- CaMnCl6 (C2, monoclinic), two-dimensional structure, 2-layer-thick film: DFT-r2SCAN effective mass of electrons 5.33 mₑ
- ordered BaAgCuSe$_{0.5}$S$_{1.5}$ (Cm): DFT (LDA) heat of formation -1.00 eV atom⁻¹
- Ba3Au9Sn2 (C2/m), neutral Ba vacancy (18-fold site), 28-atom cell, from the pure elements: MACE-MPA-0 (machine-learned potential) formation energy 3.15 eV
- RbTl$_3$Ta$_2$S$_2$Br$_{10}$ (Pmm2): DFT-r2SCAN V/N 31.4 Å^3/atom
- SrRu$_2$SiP (I4mm), neutral antisite P on the Ru sublattice, 25-atom cell: DFT-r2SCAN average displacement of first-nearest-neighbor atoms away from the defect site 0.087 angstrom, max. displacement of host atoms 0.488 angstrom
- ZrAu (P4/nmm), Pd replacing Au, 1 in 16: DFT-PBEsol average DOS within approximately ±0.4 eV of the Fermi level 0.550 states/eV per atom
- S (P32), Co substituting for S (site 2 of 2), 1 in 27: HSE06+D3(BJ) computed maximum gap around the Fermi energy 1.895 eV, computed highest occupied to lowest unoccupied eigenvalue gap 1.895 eV, total spin magnetic moment of the cell 3 Bohr magnetons, maximum site-projected spin moment 2.471 Bohr magnetons; vs experimental value: undoped S (native sulfur, Fddd): band gap 2.6 eV (approximate)
- Cu$_2$CdSnSTe$_3$ (Cm), Se replacing Te (site 2 of 2), 1 in 12: DFT-PBEsol average DOS within approximately ±0.4 eV of the Fermi level 0.132 states/eV per atom
- (11$\bar{2}$0)-oriented MgTi$_5$ surface (P$\bar{6}$m2), 4.4 Å film: EAM (force field) surface formation energy 1.35 J m-2
- (010)-oriented Au$_2$GaTe$_3$ surface (Cc), 6.6 Å film: WC WF 5.10 eV
- MgYAg$_6$ (C2/m): r²SCAN-L (remark: doubtful: it includes the strain energy of another functional's geometry) heat of formation -0.15 eV atom⁻¹
- lead(II) telluride (PbTe), thin film exposing the (11$\bar{2}$0) face, about 11 Å thick: HISS computed smallest direct gap 0.235 eV